{"formula": "intermetallic Rh3Cu", "sg": "No. 166", "xc": "HSE06", "remark": "doubtful: it includes the strain energy of another functional's geometry", "formation energy [eV atom⁻¹]": 0.03}
{"formula": "intermetallic Ta6Nb(10-11) surface", "sg": "No. 148", "case": "8.2 Å thick layer", "xc": "r²SCAN", "specific surface energy [J m-2]": 2.82}